First-principles data

[DFT-HSE06] Rb2CaHf11N16 (P21/c): calculated energy gap = 2.6 eV
[DFT-r2SCAN] Cs2 O3 Pb2 (No. 199): magnetization M = 0.0 μB/atom
[DFT-r2SCAN] K2 Se3 Si1 (No. 12): magnetization M = 0.0 μB/atom
[LDA (charged gate)] H|Si6|H at +1.5% strain with 8.5×10¹² holes per cm²: Stark contribution to the band-gap shift = -77 meV, VG = -1.06 V, SiO₂-equivalent thickness of the total gate capacitance = 1.82 nm
[r²SCAN+rVV10] Al1 Cu1 Hf1 Se4 (No. 82): heat of formation = -0.9 eV atom⁻¹
[r²SCAN+rVV10] MoH2 (molybdenum dihydride) (No. 186), (10-10) slab: γ_surf = 1.9 J m-2
[HSE06+D3] Cu1 I3 Te1 Zn2 (No. 25): magnetization M = 0.0 μB/atom
[DD-r²SCANH with spin-orbit coupling] Bi2 Cs1 F7 (No. 15): calculated energy gap = 7.6 eV